Sr3Co2O4Cl2 [I4/mmm, tetragonal] by r²SCAN+U → phonon cutoff frequency 617 1/cm, maximum ωLO(Γ) 577 1/cm, average phonon wavenumber 232 1/cm, Debye temperature θD from the average phonon frequency 445 K, largest gap in the vibrational density of states (VDOS) 0 1/cm, ZPVE 43.2 meV/atom